First-principles data

Calculations on Cd substituting for Mg in MgSc2CSn (P2/m) (1 in 6) with r2SCAN+D3(BJ)-ATM+SOC (remark: doubtful: it includes the strain energy of another functional's geometry) yield a substitution energy E_sub of 1.22 eV.